DFT results

| crystal | symmetry | system | method | remark | result | experiment |
|---|---|---|---|---|---|---|
| TiTaW | #74 | neutral W on the Ta site, 36-atom simulation cell | PBEsol | - | N(E) within ~0.4 eV of EF 0.734 states/eV per atom | - |
| Ta2NbP3 | - | (10-10) film, about 10 Å thick ({11-20} on the underlying hexagonal axes), with W for the outermost Ta | LDA | - | calculated bandgap energy 0.0 eV | - |
| Si2GeSn (100) | #51 | H-terminated 6.0 Å slab | PBE | - | calculated minimum direct band gap 0.840 eV | - |
| NiAg | - | (110) film, about 8 Å thick, with Au for the outermost Ag | PBE | - | electron work function 5.1 eV | - |
| orthorhombic SiSe2 | Ibam | neutral Si vacancy, under +1.5% of biaxial strain in the (100) plane, 36-atom cell | PBEsol+D3(BJ) | - | calculated maximum gap around the Fermi energy 1.063 eV; calculated HOMO-LUMO gap 1.063 eV | undoped SiSe2 (phase not stated): band gap 2.4 eV |
| TiNb7N8 | #25 | - | PET-OMat-S (machine-learned potential) | - | G_VRH 163.1 GPa; Hill-averaged Young's modulus 416.4 GPa; Poisson's ratio (Voigt–Reuss–Hill average) 0.277 | - |
| CdSb (001) | #61 | 17.1 Å thick film | r2SCAN | - | CBM depth below vacuum 3.9 eV | - |
| MoSSe | - | 2D sheet | PBEsol | - | ionization potential (IP) 5.6 eV | - |
| Si7Ge | #215 | - | PET-OMAD-S (machine-learned potential) | - | cell volume per atom 20 Å³ per atom | - |
| SrAlGe (11-20) | #187 | 8.7 Å thick film | r2SCAN | doubtful: it includes the strain energy of another functional's geometry | surface energy 0.9 J/m2 | - |
| ZrTiVN3 | #156 | - | PBEsol | - | a-axis lattice constant 3.037 Å; unit-cell parameter c 7.377 Å; calculated density 6.538 g/cm3; mean nearest-neighbour distance 2.117 Å; shortest interatomic distance d_min 2.078 Å | - |
| MgZnCl4 | - | 2D sheet | PBE | - | ionization potential (IP) 8.0 eV | - |